Within DFT-r2SCAN, a neutral antimony vacancy defect (10-fold site) in RbK3Au2Sb2 (Pm, #6) (relative to the pure elements, supercell of 32 atoms) (remark: doubtful: it includes the strain energy of another functional's geometry) is found to have a defect formation energy of 2.89 eV. Within DFT-PBEsol, a neutral germanium vacancy defect (4-fold site) in LaIr2Ge2 (P4/nmm, #129) (relative to the pure elements, supercell of 30 atoms) is found to have a defect formation energy of 2.30 eV. A neutral zinc vacancy defect (site 2 of 3) in CdHg2Zn3Te6 (Cm, #8) (relative to the pure elements, supercell of 36 atoms) was studied in DFT-r2SCAN, where its defect formation energy equals 2.42 eV. A neutral B vacancy (next to 2 B) in W3RhB3 (Cmcm) (42-atom cell, from the pure elements) was studied in PET-OMAD-S (machine-learned potential), where its defect formation energy equals 1.64 eV. A neutral oxygen interstitial in Sr2TiGaO6 (Fm-3m, #225) (relative to the pure elements, supercell of 30 atoms) was studied in DFT-r2SCAN, where its defect formation energy equals 1.25 eV. A neutral nickel vacancy defect in PdNiCuIn2 (P3m1, #156) (relative to the pure elements, supercell of 30 atoms) was studied in DFT-PBEsol, where its defect formation energy equals 0.00 eV. Within DFT-HSE06, a neutral Xe interstitial in CsTe2O6 (Fd-3m) (36-atom cell, from the pure elements) (remark: doubtful: it includes the strain energy of another functional's geometry) is found to have a defect formation energy of 4.07 eV. Within r²SCAN+SOC, a neutral rhodium vacancy defect in Sr6RhPt (P-31c, #163) (relative to the pure elements, supercell of 32 atoms) (remark: doubtful: it includes the strain energy of another functional's geometry) is found to have a defect formation energy of 0.60 eV. A neutral cobalt antisite on the aluminum site (next to 4 Al, 2 Co and 6 Nb) in NbCoAl (Amm2, #38) (relative to the pure elements, supercell of 36 atoms) was studied in DFT-r2SCAN, where its defect formation energy equals 0.95 eV. Within PET-OMat-S (machine-learned potential), a neutral Mo vacancy (site 1 of 4) in TaMo3 (P4/mmm) (32-atom cell, Ta-rich) is found to have a defect formation energy of 2.92 eV. A neutral indium interstitial in La2Pd3InSn4 (P-4m2, #115) (relative to the pure elements, supercell of 30 atoms) was studied in WC (remark: doubtful: it includes the strain energy of another functional's geometry), where its defect formation energy equals 2.99 eV. Within PET-MAD-S 1.6 (machine-learned potential), a neutral zinc vacancy defect in Hf5ZnSb3 (P63/mcm, #193) (relative to the pure elements, supercell of 36 atoms) is found to have a defect formation energy of 1.12 eV. A neutral platinum vacancy defect (next to 4 Si, 1 Ti and 3 Zr) in ZrTiPt2Si2 (R3m, #160) (relative to the pure elements, supercell of 24 atoms) was studied in DFT-HSE06 (remark: doubtful: it includes the strain energy of another functional's geometry), where its defect formation energy equals 3.24 eV. Within DFT-HSE06, a neutral Nb-on-Co antisite in NbCo4Ag (F-43m) (24-atom cell, from the pure elements) (remark: doubtful: it includes the strain energy of another functional's geometry) is found to have a defect formation energy of 0.82 eV. A neutral oxygen vacancy defect in ScCu2O4 (I41/a, #88) (relative to the pure elements, supercell of 28 atoms) was studied in MACE-MPA-0 (machine-learned potential), where its defect formation energy equals 1.93 eV. A neutral hafnium interstitial in HfNbNiSi2 (C2/m, #12) (relative to the pure elements, supercell of 30 atoms) was studied in r²SCAN+SOC (remark: doubtful: it includes the strain energy of another functional's geometry), where its defect formation energy equals 5.07 eV. A neutral calcium vacancy defect in CaIn6Sn (P4/mmm, #123) (relative to the pure elements, supercell of 32 atoms) was studied in DFT-HSE06 (remark: doubtful: it includes the strain energy of another functional's geometry), where its defect formation energy equals 1.68 eV. Neutral boron in an interstitial position in Sc2AlSi2 (P4/mbm, #127) (relative to the pure elements, supercell of 30 atoms) was studied in r²SCAN+rVV10, where its defect formation energy equals 0.98 eV. Within MACE-MPA-0 (machine-learned potential), a neutral nitrogen vacancy defect (site 2 of 3) in Ti2CrN3 (P-3m1, #164) (relative to the pure elements, supercell of 48 atoms) is found to have a defect formation energy of 1.81 eV. Within PET-OMat-S+D3(BJ) (machine-learned potential), a neutral H vacancy in K2NaCrH6 (Fm-3m) (30-atom cell, from the pure elements) is found to have a defect formation energy of 1.11 eV. Within SOGGA, neutral fluorine in an interstitial position in ordered Hg0.25Zn0.75Te (Pmm2, #25) (relative to the pure elements, supercell of 32 atoms) (remark: doubtful: it includes the strain energy of another functional's geometry) is found to have a defect formation energy of -1.92 eV. Within SevenNet-0 (machine-learned potential), a neutral magnesium vacancy defect in Mg2Rh5NiB2 (P4/mbm, #127) (relative to the pure elements, supercell of 40 atoms) is found to have a defect formation energy of 2.40 eV. Within r²SCAN+rVV10, a neutral copper vacancy defect (site 1 of 4) in Cu9ZnGa2 (P4/mmm, #123) (relative to the pure elements, supercell of 48 atoms) is found to have a defect formation energy of 1.09 eV. Within DFT-PBEsol, a neutral selenium interstitial in PbCd3Se2Te2 (Pm, #6) (relative to the pure elements, supercell of 32 atoms) is found to have a defect formation energy of 0.73 eV.